Calculated properties

We ran DFT (PBEsol) on the band of the antisymmetric Hf-Cl stretch of Cl bonded to Hf (one mode per cell) at the reacting site before the step O-HfCl3* + MeOH → O-HfCl2(OMe)* + HCl (earlier: HfCl4 binds at O-H and loses Cl as HCl) on SiO2(101) (α-cristobalite, 4.9 single silanols/nm²) (1.6 nm² cell) (remark: such values missed their lab check in r2SCAN+rVV10; less sure, as it couples to atoms that were held) and found that its harmonic normal-mode frequency is 348 cm-1.